Computed values

## Nb + La system (two neutral atoms in free space), lowest electronic state found
scalar-relativistic r2SCAN results
HOMO energy at 1.4 Å: -4.08 eV
HOMO energy at 1.5 Å: -3.79 eV
HOMO energy at 1.6 Å: -3.58 eV
HOMO energy at 1.8 Å: -2.96 eV
HOMO energy at 2 Å: -2.70 eV
HOMO energy at 2.2 Å: -3.28 eV

## polar orthorhombic (Pca21) HfO2, clamped to the polar phase's (011) plane at 0% biaxial strain, in its own lowest orientation
r2SCAN+rVV10 results
mean Bader charge on Hf atoms: 2.73 e
mean Bader charge on O atoms: -1.37 e

## amorphous In-Ga-Zn oxide (In:Ga:Zn = 3:1:1), Zn atom (bonded to 4 O at 1.92 to 2.03 Å), defect-free, quenched sample 1
DFT (r2SCAN) results
remark: such values missed their lab check; a learned potential made the glass
electric quadrupole interaction constant C_Q(⁶⁷Zn): 14.3 MHz
EFG asymmetry parameter η: 0.41

## sinoite (Si₂ON₂), silicon-site iridium (Ir_Si)
hybrid DFT (HSE06) results
remark: spin-orbit coupling matters here, and is left out; less sure for a partly filled d or f shell; the host's gap may be too narrow
E(3-/2-) - E_VBM: 4.86 eV
E_CBM - E(3-/2-): 1.73 eV
E(4-/3-) - E_VBM: 5.97 eV
E_CBM - E(4-/3-): 0.63 eV

## clean NiSi(010) surface (indexed in Pnma with b as the shortest axis), B atom (bonded to 4 H and B) of intact adsorbed B2H6, coverage 0.89 per nm²
r2SCAN on r2SCAN+rVV10 geometries results
remark: the thin slab distorts; the surface is metastable, as it has a lower form; at best metastable, as a reacted form is lower; a bond of the surface opens
atoms-in-molecules (AIM) charge on B in the ground state: 1.79 e
Bader charge on B in the core-hole state, including the charge of the hole: -0.22 e
ΔN_Bader of the adsorbate (core-hole state minus ground state, overestimates charge transfer): 0.80

## intermediate in the aqueous cleavage of the Si-N bond of SiH(OH)2-NHSiH3 (a cluster model of silicon nitride) by acid hydrolysis with H3O⁺, 3 further explicit waters, etchant at 1 mol/L, associative path; at this point: adduct
B3LYP-D4/C-PCM results
distance between the central Si and the leaving N: 1.967 Å

## gas-phase reaction WCl5 + SiF(OH)(OSiH3)2 → W(OSiF(OSiH3)2)Cl4 + HCl, second reactant: a molecular model of a silanol beside a fluoride; surface modeled: silica
ωB97X-D3(BJ) results
change in entropy from reactants to products at 298 K and 1 bar: -62.1 J/(mol K)
reaction zero-point energy change ΔE_ZPE: -6.2 kJ/mol

## orthorhombic antipolar ZrO₂ (space group No. 61, Pbca) containing lead on 9.38% of its cation sites and charge-balancing oxygen vacancies on 4.69% of its O sites, stress-free, one quasi-random Zr29Pb3O61 cell
r2SCAN+rVV10 results
remark: not checked against measurements
theoretical VBM–CBM gap (counting any defect levels): 3.19 eV

## gas-phase ion-pair formation e⁻ + InMe3(thf) → InMe2(thf)⁺ + CH3⁻ + e⁻, thf: tetrahydrofuran
B2GP-PLYP-D3(BJ)//ωB97X-D3(BJ) results
remark: not checked against measurements
E_th (thermochemical, 0 K): 7.58 eV

## an O vacancy near the interface of amorphous HfO2 on amorphous InGaZnO4, 6.7 Å into the amorphous InGaZnO4 from interface 2, total charge +2, reaction: H in the O vacancy + H on a nearby anion → the vacancy + H2
HISS results
remark: one path at one site in one model; the reactants have a lower arrangement; not checked against measurements
forward barrier height: 1.32 eV
total-energy change from initial to final state: 1.25 eV

## EtCOOH adsorbed on α-cristobalite SiO2(101) with 4.9 single silanols per nm², coverage 0.61 per nm², intact
rev-vdW-DF2//r2SCAN+rVV10 results
remark: the same calculation in r2SCAN+rVV10 missed its lab check
adsorption energy (negative if bound): -0.91 eV

## unsupported (101) nanosheet comprising 5 cationic layers of t-ZrO₂ (P42/nmc), indexed on a 3.6 × 3.6 × 5.2 Å cell, with 1 × (O replaced by 2 Cl) on each face per 45 Å² cell
r2SCAN+rVV10 results
remark: not checked against measurements
separation of cation layers 1 and 2 (layer 1 outermost, mean of the two faces): 2.960 Å
separation of cation layers 2 and 3 (layer 1 outermost, mean of the two faces): 2.961 Å

## Mn + As system (two neutral atoms in free space), lowest electronic state found, classical scattering by the repulsive part of the potential, by centre-of-mass energy
scalar-relativistic PBE0 results
remark: not checked against measurements
diffusion cross section at 100 eV: 3.73 Å²
diffusion cross section at 300 eV: 2.30 Å²
diffusion cross section at 1000 eV: 1.19 Å²
diffusion cross section at 3000 eV: 0.597 Å²

## tetragonal polymorph of Hf₀.₅Zr₀.₅O₂ (P42/nmc) with silicon replacing 6.25% of the host cations, clamped to the polar phase's (001) plane at +2% biaxial strain, in its own lowest orientation, one quasi-random Hf15Zr15Si2O64 cell
DFT (LDA) results
remark: the same calculation in r2SCAN+rVV10 missed its lab check; the tetragonal cell is distorted, and is tetragonal only on average
energy difference ΔE w.r.t. the monoclinic (m) film: 38.8 meV per formula unit

## gas-phase dissociative ionization e⁻ + GaH2Me → GaHMe + H⁺ + 2 e⁻
B2GP-PLYP-D3(BJ)//ωB97X-D3(BJ) results
remark: not checked against measurements
E_th (thermochemical, 0 K): 16.93 eV

## aqueous species Ga(C₆H₅O₃)(H₂O)₄²⁺, octahedral, singlet, ligand bound by 1 carbonyl O and 1 phenolic O; ligand, in any protonation state: maltolate
ωB97M-V/SMD//B3LYP-D4 with no outer waters results
HOMO level: -8.877 eV
ε_LUMO (orbital may be diffuse): 0.186 eV
implicit solvation energy: -889.2 kJ/mol
total dipole moment (COM origin): 16.59 D

## Si–N scission of a water-solvated silicon nitride cluster (Si(OH)₃-NHSi(OH)₃) by HF in combination with the H₃O⁺ cation, 3 further explicit waters, etchant at 1 mol/L, its parts already together, associative path
PBE0-D3(BJ)/SMD//B3LYP-D4 results
remark: this method missed its lab check; ωB97M-V's Si-N barriers are far below those from measured etch rates
Gibbs free energy barrier at 25 °C (largest rise from the reactants or any preceding minimum): 24.1 kJ/mol
lg(k/s⁻¹) per bond from Eyring theory at 25 °C and c(preassociated etchant) = 1 mol/L: 8.6

## clean copper (111) surface, inhibitor layer of butyltrihydroxysilane (bound by Si(nBu)(OH)3 → SiC4H11O3* + ½ H2), 1.48 nm² cell
rev-vdW-DF2//r2SCAN+rVV10 results
remark: r2SCAN+rVV10 missed its lab check on layers' densities and losses
differential adsorption reaction energy per molecule, 4 → 4.7 molecules/nm² (negative = exothermic): -1.24 eV
differential adsorption reaction energy per molecule, 4.7 → 5.4 molecules/nm² (negative = exothermic): -0.71 eV
differential adsorption reaction energy per molecule, 5.4 → 6.1 molecules/nm² (negative = exothermic): 3.33 eV

## M-phase (P21/c) Hf₀.₅Zr₀.₅O₂ (111) film with 3 layers of metal ions and vacuum on both sides, Hf and Zr in alternate planes, bare
r2SCAN+rVV10 results
remark: not checked against measurements
effective co-ordination number of cation layer 1, counting inwards from each face and averaging the two: 5.5
effective co-ordination number of cation layer 2, counting inwards from each face and averaging the two: 6.7

## gaseous RuMeF, name: fluoro(methyl)ruthenium
ωB97M-V//ωB97X-D3(BJ) results
remark: a structure keeps a stray imaginary mode
anion relaxation energy (E_relaxed − E_neutral geometry): -0.09 eV

## monoclinic InGaZnO₄ (P2/m, monoclinic), nitrogen-lithium pair (N_O–Li_Zn), Ga and Zn ordered in rows, charge +1, spin 1/2, on the O site with 2 Ga and 2 Zn at a mean 2.03 Å, about C1 symmetry, nucleus: Ga with 3 O at 1.82 to 1.84 Å and 1 N at 1.90 Å, 1.9 Å from the atom with the most spin
DD-PBE0 on HSE06 geometries results
remark: this charge is never the stable one
⁶⁹Ga quadrupole coupling constant: 12.9 MHz
integrated spin magnetization in the atom's Voronoi volume: 0.001 electrons

## clean ruthenium (0001) surface, reaction [C6H15O3Si]* + Hf(NMe2)4 → NMe2* + [C6H15O3Si]Hf(NMe2)3* (Hf(NMe2)4 = tetrakis(dimethylamido)hafnium) at a full inhibitor layer of trimethoxy(propyl)silane (bound by Si(nPr)(OMe)3 → SiC6H15O3* + ½ H2; 1.9 per nm²), 1.57 nm² cell
r2SCAN+rVV10 results
remark: not checked against measurements; an unconfirmed saddle
transition-state energy relative to the separated reactants: 1.06 eV
activation barrier relative to the adsorbed state: 1.84 eV

## *BHN(C(CH₃)(NCH₃))(CH₃) → *BN(C(CH₃)(NCH₃))(CH₃) + *H over Ni(111)
harmonic transition-state theory on RPBE//rev-vdW-DF2 results
log10 of the forward rate constant in s⁻¹ at 200 °C: 13.0
log10 of the forward rate constant in s⁻¹ at 300 °C: 13.1
log10 of the forward rate constant in s⁻¹ at 400 °C: 13.1
base-10 logarithm of the per-site reverse rate constant in s⁻¹ at 300 °C and unit coverages: 8.9

## the aqueous equilibrium [In(C6H6O7)(H2O)4]⁺ ⇌ [In(C6H5O7)(H2O)3] + H2O + H⁺, ligand, in any protonation state: citrate
r2SCAN-D4/SMD//B3LYP-D4 with no outer waters and a literature proton hydration energy results
remark: the same calculation in ωB97M-V/SMD missed its lab check; the method's mean absolute error on like measurements is 4.0 log units
dissociation constant (pKa, 25 °C): -2.8